DFT results

crystal & symmetry & system & method & formation energy [eV per atom] \\
\hline
In$_5$Ga$_3$Te$_2$Se$_6$ & #8 & two-dimensional crystal, 1 layer & r2SCAN+D3(BJ) & -0.5 \\